Computed values

Q: What does G₀W₀@r²SCAN give for MgZnO₂ [I4₁/amd] (start: r²SCAN)?
A: The smallest vertical gap minus band gap by single-shot GW on r2SCAN orbitals is 1.19 eV.